{"formula": "TiWCSi", "sg": "R3m", "xc": "SOGGA11", "theoretical Eg [eV]": 0.00}
{"formula": "SrGaSiH", "sg": "No. 156", "case": "-2.4% isotropic strain within the (101̄0) plane", "xc": "GW (G0W0 from HSE06)", "theoretical Eg [eV]": 0.98}
{"formula": "MgGa2SnN4", "sg": "Amm2", "xc": "MS1", "theoretical Eg [eV]": 0.28}
{"formula": "W₂TiSe₆", "sg": "No. 187", "xc": "DFT-HSE06", "remark": "doubtful: so small a gap may close between the k-points", "theoretical Eg [eV]": 0.06}
{"formula": "Ag2LiSbTe4", "sg": "I-42m", "xc": "DFT-HSE06", "theoretical Eg [eV]": 0.80}
{"formula": "Mn₂Fe₃Tl₄", "sg": "No. 164", "case": "at p = 12 GPa", "xc": "PBEsol+DMFT", "theoretical Eg [eV]": 0.00}
{"formula": "Ca₂Al₃Ga₅", "sg": "No. 38", "case": "+2% isotropic strain within the (010) plane", "xc": "DFT-HSE06", "theoretical Eg [eV]": 0.00}
{"formula": "Fe7Mn3PdNi3", "sg": "P4mm", "xc": "rev-vdW-DF2", "remark": "doubtful", "theoretical Eg [eV]": 0.00}
{"formula": "Hf₄Co", "sg": "No. 72", "xc": "vdW-DF-cx", "theoretical Eg [eV]": 0.00}
{"formula": "Ga₅AlB₂N₈", "sg": "No. 156", "case": "at p = 3 GPa", "xc": "DFT-HSE06", "theoretical Eg [eV]": 4.07}
{"formula": "YSi₂ (yttrium disilicide)", "sg": "No. 15", "case": "in the NpSi₂ lattice", "xc": "DFT-HSE06", "theoretical Eg [eV]": 0.00, "measured": "unstrained YSi2 (phase not stated): band gap = 0 eV (metallic, no gap)"}
{"formula": "Ta2MoWSi2C6", "sg": "Cm", "case": "+1.2% biaxial strain in the (001) plane", "xc": "DFT-PBEsol", "theoretical Eg [eV]": 0.00}